Task: estimate the GFN1-xTB (tight binding) result for SnGeSi4N8 [Pm, #6] (remark: without LO-TO splitting).
Answer: ω_max(Γ) 908 cm^-1

Q: What does PBE give for NbLiSe3 [R-3c, #167] (at 2 GPa)?
A: The electronic density of states near the Fermi level (within about 0.2 eV) is 0.161 states/eV per atom.